Simulation summary

Sc-Ir-Zn compound Sc3Ir2Zn [P4/mmm], (101)-oriented surface, 6.1 Å thick layer by HSE12 (remark: doubtful: it includes the strain energy of another functional's geometry) -> surface energy 2.13 J/m2
cadmium zinc sulfide CdZn3S4 [Cm], (010)-oriented surface, 3.9 Å thick layer by PET-MAD-S 1.6 (machine-learned potential) -> surface energy 0.39 J/m2
Mg-Mo-Ir compound MgMo4Ir5 [P4/mmm], (101)-oriented surface, 11.0 Å thick layer by LDA (remark: doubtful: it includes the strain energy of another functional's geometry) -> surface energy 3.53 J/m2
Ca-Mg-Ag-Ga compound CaMgAgGa [F-43m], (110)-oriented surface, 7.3 Å thick layer by r²SCAN -> surface energy 0.76 J/m2
radium calcium arsenide RaCa2As2 [P-3m1], (10-11)-oriented surface, 11.2 Å thick layer by vdW-DF-cx (remark: doubtful: it includes the strain energy of another functional's geometry) -> surface energy 0.54 J/m2
lanthanum nickel ruthenium germanide LaNiRuGe2 [I-4m2], (100)-oriented surface, 8.1 Å thick layer by r2SCAN+rVV10 (remark: doubtful: the cells may differ in a second way, such as a distortion that only some of them made, so their differences needn't come from the stated change) -> surface energy 1.65 J/m2
scandium silver telluride ScAgTe2 [P-3m1], (10-10)-oriented surface, 10.8 Å thick layer by r2SCAN+D3(BJ)-ATM -> surface energy 0.62 J/m2
Cd2PbSeTe2(010) [Cm], 9.0 Å thick layer by PBEsol -> surface energy 0.23 J/m2
La2NSeF(110) [C2/m], 11.4 Å thick layer by r²SCAN -> surface energy 0.92 J/m2
V-Al compound V5Al2 [C2/m], (001)-oriented surface, 6.6 Å thick layer by PET-OMat-S (machine-learned potential) -> surface energy 2.35 J/m2
ZrHfAsP(11-20) [P-3m1], 9.2 Å thick layer by MACE-MPA-0 (machine-learned potential) -> surface energy 1.54 J/m2
Mg-Sc-Zr compound MgScZr [I4mm], (100)-oriented surface, 8.0 Å thick layer by r²SCAN -> surface energy 1.51 J/m2
Ti2HfC2N(110) [I4mm], 8.8 Å thick layer by HSE03+SOC (remark: doubtful: it includes the strain energy of another functional's geometry) -> surface energy 1.44 J/m2
ruthenium zinc silicide RuZn2Si [P63/mmc], (10-10)-oriented surface, 3.4 Å thick layer by r²SCAN -> surface energy 1.69 J/m2
Nb-Ni compound Nb3Ni2 [I4/mmm], (110)-oriented surface, 4.5 Å thick layer by AM05 (remark: doubtful: it includes the strain energy of another functional's geometry) -> surface energy 2.40 J/m2
Fe-Al compound FeAl [Imma], (001)-oriented surface, 12.2 Å thick layer by PET-OMat-S (machine-learned potential) -> surface energy 1.57 J/m2